Computed values

With r2SCAN meta-GGA, we obtain for rhenium diffusion along the Σ5 (210)[001] symmetric tilt grain boundary in fcc iridium (remark: this method missed its lab check; not relaxed in its magnetic state) an activation energy in the easiest direction minus the bulk's of -1.77 eV and an activation energy in the easiest direction minus the bulk's, plus the segregation energy of -1.83 eV.

With DFT (PBEsol), we obtain for Mo self-diffusion along the Σ17 (530)[001] symmetric tilt grain boundary in bcc Mo (remark: the same calculation in r2SCAN missed its lab check; may depend on the cell's width) an activation energy in the easiest direction minus the bulk's of -1.93 eV.

Calculations on Ag self-diffusion along the Σ11 (113)[1-10] symmetric tilt grain boundary in fcc Ag with RPBE (remark: the same calculation in r2SCAN missed its lab check; may depend on the cell's width) yield an activation energy in the easiest direction minus the bulk's of -0.43 eV.

Calculations on Sb diffusion along the Σ5 (310)[001] symmetric tilt grain boundary in fcc Cu with DFT (PBEsol) (remark: the same calculation in r2SCAN missed its lab check; may depend on the cell's width) yield an activation energy in the easiest direction minus the bulk's of -0.33 eV and an activation energy in the easiest direction minus the bulk's, plus the segregation energy of -1.36 eV.

Calculations on diffusion of germanium along a Σ7 (321)[-111] symmetrical tilt grain boundary in face-centered cubic gold with DFT (PBEsol) (remark: the same calculation in r2SCAN missed its lab check; may depend on the cell's width) yield an activation energy in the easiest direction minus the bulk's of -0.08 eV and an activation energy in the easiest direction minus the bulk's, plus the segregation energy of -0.70 eV.

With DFT (PBEsol), we obtain for Rh self-diffusion along the coincidence interface of Rh(111) with Ti(0001) (matched at 16:13 surface cells, rotated by 13.9°, Ti strained by 1.6% and 1.6%) (remark: the same calculation in r2SCAN missed its lab check; an idealized interface; metastable, as the host can rebuild around the defect; the defect probably lies lower away from the interface; a lower path may exist) an activation energy in the easiest direction minus the bulk's of -0.85 eV.

Calculations on grain-boundary diffusion of Cu along the (10-12)[1-210] symmetric tilt boundary of hcp Ru with DFT (PBEsol) (remark: the same calculation in r2SCAN missed its lab check; may depend on the cell's width) yield an activation energy in the easiest direction minus the bulk's of -1.07 eV and an activation energy in the easiest direction minus the bulk's, plus the segregation energy of -1.68 eV.